Simulation summary

hexagonal ScNi7 (P-6m2) was studied in HSE, where its D(E) averaged from about 0.4 eV below to about 0.4 eV above EF equals 0.325 states/eV per atom, its electron spin polarization in an energy window around EF equals -37.23 % and its largest local spin magnetic moment μ_spin equals 0.984 Bohr magnetons.